DFT results

With HSE06, we obtain for Zr2Pd2InSb (I-42d) a calculated Eg of 0.67 eV.
Calculations on the (110) surface of W₄Ta₅ (I4/mmm) (film 13.7 angstroms in thickness) with r²SCAN yield a calculated Eg of 0.00 eV.